First-principles data

According to DFT-r2SCAN, barium gallium aluminum sulfide (BaGaAlS₄) [#125] has a lattice constant a of 7.815 Å, a lattice constant c of 5.951 Å, a density of 3.310 g/cm³, a mean distance to the nearest neighbour of 2.413 Å and a mean distance from S to its 2 nearest neighbours of 2.277 Å.
At the LAK level, CaSiPAs [#24] (remark: doubtful: it includes the strain energy of another functional's geometry) shows a formation energy of -0.67 eV/atom.
At the DFT-r2SCAN level, ordered Ta₀.₅Nb₀.₅Mo₄ [#65] (+2% (001) biaxial strain) shows a volume of 16.4 Å³/atom.
At the DFT-HSE06 level, LaCuO3 [R-3c] (-1.2% uniaxial strain along [0001]) shows a density of states within about 0.2 eV of the Fermi level of 0.194 states/eV per atom.
According to PET-OMat-S (machine-learned potential), beryllium zinc mercury telluride (BeZn₂HgTe₄) [#111] has a shear modulus (Hill average) of 21.43 GPa, a Young's modulus (Hill average) of 55.23 GPa, an elastic constant C11 of 62.44 GPa, an elastic constant C12 of 34.38 GPa, an elastic constant C13 of 34.23 GPa and an elastic constant C33 of 61.57 GPa.
At the TM level, indium carbide (In₂C) [#194] shows a density of states within about 0.2 eV of the Fermi level of 0.103 states/eV per atom.
At the DFT-r2SCAN level, mercury lead sulfide (HgPbS₂) [#8] shows a hole mass (harmonic mean over directions) of 0.491 m_e.
According to vdW-DF3-opt1, the Nb-Ru-Pt compound NbRu₂Pt [#12] has a volume of 14.7 Å³/atom.